Simulation summary

Crystal; Symmetry; Case; Functional; Result
c-silicon; -; Si_{i} defect, charge +2, Td symmetry, atom: the defect's Si, with 10 Si as neighbours; HSE06 at r2SCAN's lattice; single-atom (Einstein) wavenumber (stiffest axis, with all other atoms held, 64-site cell, one k-point) 237 cm-1
α-quartz SiO2; P3221; C on O's site next to interstitial H, charge +1, C1 symmetry, atom: the defect's C, with 1 H and 2 Si as neighbours; DFT-r2SCAN; "single-atom (Einstein) wavenumber (stiffest axis, with all other atoms held) 984 cm-1; single-atom (Einstein) wavenumber (middle axis, with all other atoms held) 859 cm-1; single-atom (Einstein) wavenumber (softest axis, with all other atoms held) 502 cm-1"
bixbyite indium sesquioxide; -; nearest-neighbor Mo_{In}–C_{O} pair, charge +3, C1 symmetry, atom: the defect's C, with 1 O, 1 Mo and 1 In as neighbours; DFT-r2SCAN; "single-atom (Einstein) wavenumber (stiffest axis, with all other atoms held) 1122 cm-1; single-atom (Einstein) wavenumber (middle axis, with all other atoms held) 592 cm-1; single-atom (Einstein) wavenumber (softest axis, with all other atoms held) 503 cm-1"
4H-silicon carbide; -; vanadium substitutional on Si neighboring a Cl substitutional on C, 4H polytype, charge -1, Cs symmetry, atom: the defect's Cl, with 3 Si and 1 V as neighbours; HSE06 at r2SCAN's lattice; single-atom (Einstein) wavenumber (stiffest axis, with all other atoms held) 309 cm-1
monoclinic hafnium dioxide; -; nearest-neighbor N_{O}–Al_{Hf} pair, charge +3, at a 3-fold site of O, C1 symmetry, atom: the defect's N, with 2 O, 1 Al and 1 Hf as neighbours; DFT-r2SCAN; "single-atom (Einstein) wavenumber (stiffest axis, with all other atoms held) 999 cm-1; single-atom (Einstein) wavenumber (middle axis, with all other atoms held) 791 cm-1; single-atom (Einstein) wavenumber (softest axis, with all other atoms held) 409 cm-1"
wurtzite aluminum nitride; P6_3mc; H_{i} defect, charge +1, C3v symmetry, atom: the defect's H, with 1 N as neighbours; DFT-r2SCAN; "single-atom (Einstein) wavenumber (stiffest axis, with all other atoms held) 3465 cm-1; single-atom (Einstein) wavenumber (middle axis, with all other atoms held) 521 cm-1; single-atom (Einstein) wavenumber (softest axis, with all other atoms held) 519 cm-1"
β-silicon nitride; -; nearest-neighbor O_{i}–H_{i} pair, charge +1, C1 symmetry, atom: the defect's H, with 1 O as neighbours; DFT-r2SCAN; "single-atom (Einstein) wavenumber (stiffest axis, with all other atoms held) 3374 cm-1; single-atom (Einstein) wavenumber (middle axis, with all other atoms held) 1277 cm-1; single-atom (Einstein) wavenumber (softest axis, with all other atoms held) 523 cm-1"
α-aluminium oxide; -; H_{i} defect, charge -1, S6 symmetry, atom: the defect's H, with 2 Al as neighbours; DFT-r2SCAN; "single-atom (Einstein) wavenumber (stiffest axis, with all other atoms held) 2176 cm-1; single-atom (Einstein) wavenumber (middle axis, with all other atoms held) 1363 cm-1; single-atom (Einstein) wavenumber (softest axis, with all other atoms held) 1358 cm-1"
monoclinic gallia; -; nearest-neighbor Ti_{Ga}–C_{O} pair, charge +1, at a 3-fold site of O and a 6-fold site of Ga, Cs symmetry, atom: the defect's C, with 1 O, 2 Ga and 1 Ti as neighbours; RPBE at r2SCAN's lattice; single-atom (Einstein) wavenumber (stiffest axis, with all other atoms held) 732 cm-1